When Sc₃TiTa [#62] is calculated with r²SCAN, the theoretical density is 5.59 g/cm3, the energy relative to the most stable decomposition products is 113 meV atom⁻¹, the cohesive energy of the solid is 4.83 eV atom⁻¹ and the density of states at the Fermi level is 0.62 per eV per atom.
We ran r²SCAN on Ti₂GaB₂ [#187] and found that its G-modulus is 139 GPa and its Young's modulus E is 327 GPa.
We ran r²SCAN on Hf₂Ni(321) [#140] (no spin) and found that its E_surf is 2.16 J m-2.
We ran r²SCAN on Co₃Be₁₃Al₂ [#119] and found that its formation energy from the elements is -0.26 eV atom⁻¹.
We ran r2SCAN+rVV10 on VRhGe [#216] and found that its theoretical density is 7.95 g/cm3, its energy relative to the most stable decomposition products is 57 meV atom⁻¹ and its cohesive energy of the solid is 5.42 eV atom⁻¹.
When SiC [#164] is calculated with r²SCAN, the formation energy from the elements is -0.20 eV atom⁻¹. When SiC (phase not stated) is measured, the formation enthalpy is -65 kJ/mol (298 K).
We ran an optimally tuned hybrid on LiHoSe₂ [#166] (remark: 4f levels left out) and found that its calculated band gap is 2.88 eV.
When SrCu₂O₄ [#69] (temperature: 300) is calculated with Boltzmann equation in PET-MAD, on a structure that the potential relaxed and DFT didn't, the wave-like tunneling fraction of κL at 300 K from the Boltzmann transport equation with a machine learning potential is 2.00 %, the fraction of the scattering of heat-carrying phonons arising from four-phonon (4ph) processes at 300 K in a Boltzmann transport calculation with a machine learning interatomic potential (MLIP) is 11.0 %, the phonon mean free path at 50% cumulative lattice thermal conductivity at 300 K (BTE, machine-learning potential) is 22.2 nm, the a-axis lattice thermal conductivity at 300 K (BTE, machine-learned potential) is 4.62 W m⁻¹ K⁻¹, the κph,b (300 K, MLIP + BTE) is 4.90 W m⁻¹ K⁻¹ and the c-axis lattice thermal conductivity at 300 K from the Boltzmann transport equation with a machine-learned potential is 32.34 W m⁻¹ K⁻¹.
When NaPd₂Te₃ [#160] is calculated with r²SCAN, the calculated band gap is 0.00 eV.
We ran HSE06 on CdZn₃Se₂S₂ [#115] and found that its magnetization M is 0.00 Bohr magnetons per atom.
When Li₄BaSe₃ [#166] is calculated with HSE06, the calculated min. direct gap is 3.59 eV.
We ran r2SCAN+rVV10 on CsBiSb [#69] and found that its volume is 50.6 Å^3/atom.